DFT results

At the r²SCAN ΔSCF level, a Zn atom (neighbours O at 1.94, 1.98 and 2.03 Å; H at 1.68 Å; nearest metal Zn at 2.90 Å; 1.68 Å from the defect) at an O vacancy holding two H (charge 0; as two H on metals; the missing O was bonded to 4 Zn; nearest metals Zn at 2.0 Å, Zn at 2.1 Å, Zn at 2.4 Å, Zn at 2.8 Å and Zn at 2.9 Å) in amorphous ternary oxide containing gallium and zinc in a mole ratio of 1 to 5 (remark: not checked against measurements; a learned potential made the glass; includes a lasting rearrangement of the glass) shows a Zn 2p XPS binding energy shift vs. the mean over Zn atoms in the defect-free film of 0.66 eV. According to HSE06 ΔSCF on r²SCAN geometries, a metal with a share of the trapped electrons at an O vacancy holding one H (charge -1; with two electrons trapped on metals) in a-InGaZnO4 (cooling rate 3 K/ps) (remark: not checked against measurements; a learned potential made the glass; without the cell's charged background, about 0.2 eV higher per unit of positive charge; most sites may ionize in a larger cell; most sites are probably less stable than at charge +1) has a site-averaged Zn 2p CLS (9 Zn sites, site BE minus mean Zn BE in the defect-free film) of -0.17 eV, a lowest Zn 2p chemical shift from the mean zinc binding energy in the defect-free film (9 sites where the atom is zinc) of -0.49 eV and a Zn 2p core-level binding energy shift relative to the Zn average in the defect-free film (maximum over 9 sites where the atom is Zn) of 0.03 eV. According to HSE06 ΔSCF on r²SCAN geometries, a Zn atom (neighbours O at 1.97, 1.98 and 1.99 Å; H at 1.63 Å; nearest metal Zn at 2.85 Å; 1.63 Å from the defect) at an O vacancy holding one H (charge -1; as H on metal; the missing O was bonded to 5 Zn; nearest metals Zn at 1.8 Å, Zn at 1.9 Å, Zn at 2.1 Å, Zn at 2.2 Å and Zn at 2.3 Å) in amorphous In-Zn oxide (In:Zn = 1:2) (remark: not checked against measurements; a learned potential made the glass; it may ionize in a larger cell; metals trap two of the electrons, and in HSE06 such forms are almost never as stable as charge +1; without the cell's charged background, about 0.2 eV higher per unit of positive charge) has a Zn 2p XPS binding energy shift vs. the mean over Zn atoms in the defect-free film of 0.04 eV.